compound; symmetry; functional; result
SbSe2; C2/c; GGA-PBEsol; "theoretical density 5.613 g/cm^3; avg. NN distance rNN 2.698 Å; cell length a 15.84 Å; b-axis length 5.532 Å; c 7.552 Å; conventional unit cell angle β 90.39 deg"
Hf2ZrTiO8; P-42m; HSEsol; calculated minimum direct band gap 5.038 eV